Sr4Zr3O10 (space group No. 139) / SevenNet-l3i5+D3(BJ) (machine-learned potential) / formation energy per atom -3.2 eV per atom
Sc4In2BN7 (space group No. 107) / r2SCAN meta-GGA / formation energy per atom -1.0 eV per atom
ScIn3S6 (space group No. 155), R32 order with 50% unlike pairs / PET-MAD-S 1.6 (machine-learned potential) / formation energy per atom -1.1 eV per atom
PdAgSn (space group P4/nmm) / DFT-LDA (remark: doubtful: it includes the strain energy of another functional's geometry) / formation energy per atom -0.2 eV per atom